Calculated properties

m-HfO₂, Sr(Hf)-Nb(Hf) pair, net charge -1 e; r²SCAN; Bader charge of O (mean over 2 atoms 3.2 Å from the defect's centre) -1.34 e; Bader charge of O (one atom 3.4 Å from the defect's centre) -1.32 e; Bader charge of O (one atom 3.6 Å from the defect's centre) -1.34 e; Bader charge of Hf (one atom 3.7 Å from the defect's centre) 2.62 e; Bader charge of O (one atom 3.8 Å from the defect's centre) -1.33 e; Bader charge of O (one atom 4.0 Å from the defect's centre) -1.35 e
α-cristobalite SiO2(101) with 4.9 single silanols per nm², surface O atom (bonded to Si, and to Zr of the adsorbate; 0.4 Å below the adsorbate-free surface's top heavy atom) beside the adsorbed product of the step O-Zr(NMe2)3* + H → O-Zr(NMe2)2(NMeCH2)* + H2 (earlier: Zr(NMe2)4 binds at O-H and loses NMe2 as HNMe2), coverage 0.61 per nm²; r2SCAN on r2SCAN+rVV10 geometries (remark: the product may have lower forms); Bader charge of O (ground state) -1.50 e; Bader charge of O (with the core hole, counting its charge) -0.86 e
ZrSiO₄ [I4₁/amd, No. 141], Vac(Zr)-F(O) pair, charge -3, atom: O with 1 Si at 1.59 Å and 1 Zr at 2.06 Å, 2.2 Å from the defect; r²SCAN; Bader charge of O (ground state) -1.44 e; change in the Bader charge of O (from the perfect crystal) 0.04 e
GaN [P6₃mc, No. 186], cleavage along a (101̄0) plane decorated with O interstitials, wurtzite (B4), planar density of O: 1.51 at./nm² (1 per 4 planar primitive cells), electrically neutral cell, cut through the 1.84 Å interlayer gap, termination: Ga and N on both sides, O in the crystal, pre-cleavage; r²SCAN; Bader charge of O -0.94 e; shortest O-N distance 1.46 Å; expansion normal to the sheet 0.10 Å
monoclinic ZrO2 [P21/c], Ga on Zr's site next to N on O's site, charge +2, on the O site with 3 Zr at 2.05 to 2.16 Å; r²SCAN; Bader charge of O (one atom 1.9 Å from the defect's centre) -0.88 e; Bader charge of O (one atom 2.0 Å from the defect's centre) -0.90 e; Bader charge of O (mean over 2 atoms 2.5 Å from the defect's centre) -1.35 e; Bader charge of Zr (one atom 2.7 Å from the defect's centre) 2.62 e; Bader charge of O (mean over 2 atoms 2.9 Å from the defect's centre) -1.35 e; Bader charge of O (mean over 2 atoms 3.1 Å from the defect's centre) -1.31 e
beta-Ga2O3 [C2/m], Li on Ga's site next to a vacancy of O, charge -2, on the O site with 3 Ga at 1.84 to 1.94 Å and the Ga site with 6 O at 1.94 to 2.07 Å, atom: O with 2 Ga at 1.79 to 1.87 Å and 1 Li at 1.96 Å, 2.0 Å from the defect; r²SCAN (remark: the vacancy's electrons may be shared out unevenly); Bader charge of O (ground state) -1.32 e; change in the Bader charge of O (from the perfect crystal) -0.02 e
tetragonal SrTiO3 [I4/mcm], Ta on Ti's site, charge +1, atom: O with 1 Ta at 1.97 Å, 1 Ti at 2.00 Å and 4 Sr at 2.67 to 2.94 Å, 2.0 Å from the defect; r²SCAN; Bader charge of O (ground state) -1.32 e; change in the Bader charge of O (from the perfect crystal) -0.01 e
bare hexagonal La2O3(0001), surface O atom (bonded to 4 La; 1.1 Å below the adsorbate-free surface's top heavy atom) beside reacted EtSH (split into C2H5S (on La) and H (on O)), coverage 0.83 per nm²; r2SCAN on r2SCAN+rVV10 geometries (remark: other products may be lower; a little less sure, as it converged slowly); Bader charge of O (with the core hole, counting its charge) -0.84 e
bare β-Si₃N₄ (0001) surface, O atom (bonded to C, and to Si of the surface; one of 2 alike) of intact adsorbed Mo(CO)6, surface concentration Γ = 0.67 nm⁻²; r2SCAN on r2SCAN+rVV10 geometries (remark: the surface is metastable, as it has a lower form; at best metastable, as a reacted form is lower); Bader charge of O (ground state) -1.39 e; Bader charge of O (with the core hole, counting its charge) -0.81 e; adsorbate's gain of Bader electrons with the core hole (which overstates the charge transfer) 0.35
fluorinated wurtzite ZnO(101̄0) (F coverage 11.9 nm⁻²), surface O atom (bonded to 4 Zn; 1.7 Å below the adsorbate-free surface's top heavy atom) beside reacted B2H6 (rearranged), surface concentration Γ = 0.75 nm⁻²; r2SCAN on r2SCAN+rVV10 geometries (remark: the surface is metastable, as it has a lower form; other products may be lower); Bader charge of O (ground state) -1.24 e; Bader charge of O (with the core hole, counting its charge) -0.78 e
clean Cu₂O(111) surface, surface O atom (bonded to 3 Cu, and to Ga of the adsorbate; 0.3 Å below the adsorbate-free surface's top heavy atom) beside reacted GaMe3 (split into C2H6Ga (on O) and CH3O (with O from the slab, with no bond to the surface)), surface concentration Γ = 0.81 nm⁻²; r2SCAN on r2SCAN+rVV10 geometries (remark: another termination may be more stable; the surface is metastable, as it has a lower form; includes a rearrangement of the slab; other products may be lower); Bader charge of O (ground state) -1.16 e; Bader charge of O (with the core hole, counting its charge) -0.77 e
cubic Y₂O₃, Vac(O)-Ca(Y) pair, net charge +1, on the yttrium lattice site with 6 Y–O bonds of 2.28 Å; r²SCAN; Bader charge of O (one atom 5.3 Å from the defect's centre) -1.44 e
HfSiO4 [I41/amd], P on Si's site next to Y on Hf's site, charge -2, atom: O with 1 P at 1.57 Å, 1 Y at 2.25 Å and 1 Hf at 2.26 Å, 1.5 Å from the defect; r²SCAN; Bader charge of O (ground state) -1.48 e; change in the Bader charge of O (from the perfect crystal) 0.00 e
amorphous InGaZnO₄ surface with OH at an areal density of 6.9 nm⁻², surface O atom (bonded to Ga, and to Ti of the adsorbate; 0.4 Å below the adsorbate-free surface's top heavy atom) beside the adsorbed product of the step O-TiCl3* + H2O → O-TiCl2(OH)* + HCl (earlier: TiCl4 binds at O-H and loses Cl as HCl), surface concentration Γ = 0.86 nm⁻²; r2SCAN on r2SCAN+rVV10 geometries (remark: one small patch, and a learned potential made the glass; the surface is metastable, as it has a lower form; the product may have lower forms); Bader charge of O (ground state) -1.09 e; Bader charge of O (with the core hole, counting its charge) -0.69 e
MgO, B(Mg)-B(Mg) pair, charge +2, atom: O with 1 B at 1.38 Å and 3 Mg at 2.07 to 2.15 Å, 1.4 Å from the defect; r²SCAN; Bader charge of O (ground state) -1.64 e; change in the Bader charge of O (from the perfect crystal) 0.03 e
Ir(111), with a quarter layer of O in fcc hollows (2×2), surface O atom (bonded to Ir, and to Ti of the adsorbate; 0.8 Å above the adsorbate-free surface's top heavy atom) beside intact adsorbed TiBr4, coverage 0.98 per nm²; r2SCAN on r2SCAN+rVV10 geometries (remark: at best metastable, as a reacted form is lower; a bond of the surface opens); Bader charge of O (ground state) -0.90 e; Bader charge of O (with the core hole, counting its charge) -0.64 e
AlN(101̄0) with 1 ML of OH on Al and 1 ML of H on N (1 ML = one per top-layer atom of that element), surface O atom (bonded to H and Al, and to In of the adsorbate; accepting an H bond from N, donating an H bond to O; level with the adsorbate-free surface's top heavy atom) beside intact adsorbed InMe3, surface concentration Γ = 1.08 nm⁻²; r2SCAN on r2SCAN+rVV10 geometries (remark: the surface is metastable, as it has a lower form); Bader charge of O (ground state) -1.48 e; Bader charge of O (with the core hole, counting its charge) -0.91 e
alpha-quartz GeO2 [P3121], F on O's site next to Hf on Ge's site, charge +1; r²SCAN; Bader charge of O (one atom 3.8 Å from the defect's centre) -1.29 e; Bader charge of O (mean over 2 atoms 4.1 Å from the defect's centre) -1.27 e; Bader charge of O (one atom 4.2 Å from the defect's centre) -1.26 e; Bader charge of O (one atom 4.3 Å from the defect's centre) -1.25 e; Bader charge of Ge (one atom 4.5 Å from the defect's centre) 2.48 e; Bader charge of Ge (mean over 2 atoms 4.8 Å from the defect's centre) 2.51 e
α-Al₂O₃ with a hydroxylated (11̄02) facet carrying terminal OH at 4.1 nm⁻² and bridged OH at 4.1 nm⁻², O atom (bonded to C, and to Al of the surface) of intact adsorbed acetylacetone (enol), surface concentration Γ = 0.82 nm⁻²; r2SCAN on r2SCAN+rVV10 geometries (remark: at best metastable, as a reacted form is lower); Bader charge of O (ground state) -1.31 e; Bader charge of O (with the core hole, counting its charge) -0.78 e; adsorbate's gain of Bader electrons with the core hole (which overstates the charge transfer) 0.13
cubic Sc₂O₃ [Ia3̄, No. 206], Vac(O)-Mg(Sc) pair, defect charge +1, Sc site with CN = 6, host d(Sc–O) = 2.08–2.16 Å; r²SCAN; Bader charge of O (mean over 2 atoms 2.0 Å from the defect's centre) -1.44 e; Bader charge of O (one atom 2.4 Å from the defect's centre) -1.42 e; Bader charge of O (one atom 2.6 Å from the defect's centre) -1.41 e; Bader charge of Sc (mean over 2 atoms 2.8 Å from the defect's centre) 2.03 e; Bader charge of O (one atom 3.0 Å from the defect's centre) -1.41 e; Bader charge of O (one atom 3.1 Å from the defect's centre) -1.40 e
Si(110) with a full monolayer of H, one bound to each top Si atom, O atom (bonded to 2 Si of the surface) of reacted N2O (split into N2 (with no bond to the surface) and O (on Si)), surface concentration Γ = 0.80 nm⁻²; r2SCAN on r2SCAN+rVV10 geometries (remark: other products may be lower); Bader charge of O (ground state) -1.64 e; Bader charge of O (with the core hole, counting its charge) -0.96 e; adsorbate's gain of Bader electrons with the core hole (which overstates the charge transfer) 0.31
ordered Hf₀.₅Zr₀.₅O₂ [Pc, No. 7], W(Hf)-Si(Hf) pair, polar orthorhombic phase, Hf and Zr in alternate (001) planes, charge +2, atom: O with 1 W at 1.85 Å, 2 Zr at 2.10 to 2.20 Å and 1 O at 2.39 Å, 1.9 Å from the defect; r²SCAN; Bader charge of O (ground state) -1.13 e; change in the Bader charge of O (from the perfect crystal) 0.21 e
clean anatase TiO₂(101) surface, O atom (bonded to Mo) of intact adsorbed MoOCl4, surface concentration Γ = 0.86 nm⁻²; r2SCAN on r2SCAN+rVV10 geometries (remark: partly dissociated, with a bond stretched by over 18%; at best metastable, as a reacted form is lower); Bader charge of O (ground state) -0.66 e; Bader charge of O (with the core hole, counting its charge) -0.47 e; adsorbate's gain of Bader electrons with the core hole (which overstates the charge transfer) 0.31
amorphous Ta₂O₅ surface with OH at an areal density of 4.7 nm⁻², surface O atom (bonded to H and Ta, and to Ta of the adsorbate; level with the adsorbate-free surface's top heavy atom) beside the adsorbed product of the step O-H* + O-Ta(NMe2)4* → (O)2Ta(NMe2)3* + HNMe2 (earlier: Ta(NMe2)5 binds at O-H and loses NMe2 as HNMe2), surface concentration Γ = 0.79 nm⁻²; r2SCAN on r2SCAN+rVV10 geometries (remark: one small patch, and a learned potential made the glass; the surface is metastable, as it has a lower form; the product may have lower forms); Bader charge of O (ground state) -1.29 e; Bader charge of O (with the core hole, counting its charge) -0.89 e
TaN [P6̄m2, No. 187], cleavage along a (101̄0) plane decorated with O interstitials, WC-type structure, 2.95 O per nm² or 1 per 4 primitive cells of the plane, charge-neutral cell, cleaved between atomic planes 1.70 Å apart into N- and Ta-terminated sides, with O on the relaxed Ta-terminated side; r²SCAN (remark: r2SCAN probably overstates the clean faces' magnetism); Bader charge of O -0.93 e; shortest O-Ta distance 1.724 Å; height of O above the outermost host atom 1.72 Å